Simulation summary

β-Si3N4(0001) with 6.0 NH2 and 6.0 NH per nm², etch step (*N)2(*NH)Si(NH2) + HF(g) + NH3(g) → (*N)(*NH)SiF(NH2) + *NH + NH3(g) (HF breaking the Si-N back bond (to *N), with NH3 as the proton's relay), 1.50 nm² cell
functional: RPBE//r2SCAN+rVV10
remark: not checked against measurements
total adsorption energy of both molecules before reaction, negative if bound: -0.65 eV

Al (Fm-3m), isolated [100] nanowire with a diameter of 1.51 nm, made, 45 atoms in one repeat length
functional: PBEsol on rescaled r2SCAN geometries
density of states at the Fermi level: 0.388 states/(eV atom)

Hf(OiPr)4 adsorbed on Mo(110), with half a layer of O in threefold hollows (2×1), intact molecule, surface coverage 0.55 nm^-2
functional: r2SCAN+rVV10
Q<sub>Bader</sub>(adsorbate), net: 0.14 e
work function change upon adsorption: -0.82 eV

single Re adatom at an A-type step on Re(0001)
functional: transition-state theory on r2SCAN+rVV10
remark: this method missed its lab check on barriers
periphery-diffusion hopping rate per path along the foot of the step at 25 °C: 1.7e-06 s⁻¹
periphery-diffusion hopping rate per path along the foot of the step at 100 °C: 0.0076 s⁻¹
periphery-diffusion hopping rate per path along the foot of the step at 250 °C: 110 s⁻¹
periphery-diffusion hopping rate per path along the foot of the step at 400 °C: 23000 s⁻¹

perovskite (SrTiO<sub>3</sub>)_4 containing 1 substitutional Hf at Ti positions, (001)-oriented film clamped to a SrMoO<sub>3</sub> substrate lattice, P1 phase, pseudocubic axes with a ≤ b, monodomain at 0 K and fixed strain
functional: DFT (LDA)
remark: the same calculation in r2SCAN+rVV10 missed its lab check; for one orientation of the dopants; seems to include a switch that may be irreversible; the cell is polar, so this may be a frozen ferroelectric's response; omits the quantum motion that keeps real SrTiO3 non-polar
ΔD/(ε<sub>0</sub> ΔE) normal to the film between E = ±1 MV/cm: 189
out-of-plane induced polarization at 1 MV/cm (stiffer sense): 4.68 μC/cm2
energy stored per unit volume at a through-thickness field of 1 MV/cm of the stiffer polarity: 2.24 J/cm³

polar o-phase (Pca21) HfO<sub>2</sub> (111) film with 2 layers of metal ions and vacuum on both sides, polar c axis, 1×2 supercell, 1 O²⁻ added to the positive surface and as many removed from the negative surface per 90 Å² cell, surfaces labeled by the as-cut polarization
functional: HSE06 on r2SCAN+rVV10 geometries
remark: not checked against measurements; the film left that phase as it relaxed, and what it became depends on the search
surface excess energy per unit area relative to the parent crystal, averaged over both sides: 1.182 J/m²
energy measured from that of the bulk P21/c monoclinic structure: 901.2 meV per cation
ΔE per added surface charge pair vs. the bare slab (ΔE < 0 is favorable): -0.473 eV
vacuum level offset ΔE<sub>vac</sub> (positive polar face minus negative polar face): -0.50 eV

symmetric [1-100] tilt GB on the (11-25) plane in hcp Ru
functional: DFT-PBEsol
remark: not checked against measurements
work of separation into two free surfaces: 5.13 J/m²

the aqueous reaction H2O2 + In(OH)2(NHIn(OH)2(H2O))(H2O) → In(OH)2(OOH)(H2O) + In(OH)2(NH2)(H2O), undissociated molecules at 1 mol/L in pure water, no explicit solvent
functional: r2SCAN-D4/SMD//B3LYP-D4
remark: checked against only a few measurements
ΔG of reaction (25 °C): 5.8 kJ/mol